Simulation summary

amorphous oxide of In and Zn in the atomic ratio 1:5, 60 Zn atoms, undefected host, quenched structure no. 4; LAK on r2SCAN geometries (remark: such values missed their lab check; a learned potential made the glass); mean absolute C_Q(⁶⁷Zn) (all sites): 20.5 MHz; mean absolute ⁶⁷Zn C_Q of the 50 ZnO4 sites: 21.0 MHz; mean absolute ⁶⁷Zn C_Q of the 9 ZnO5 sites: 14.0 MHz
amorphous Ga-Zn oxide (Ga:Zn = 5:1), 12 Zn atoms, defect-free, quenched sample 8; r2SCAN with semicore states (remark: such values missed their lab check; a learned potential made the glass); mean absolute C_Q(⁶⁷Zn) (all sites): 18.9 MHz; mean absolute ⁶⁷Zn C_Q of the 9 ZnO4 sites: 20.5 MHz; mean absolute ⁶⁷Zn C_Q of the 3 ZnO5 sites: 14.2 MHz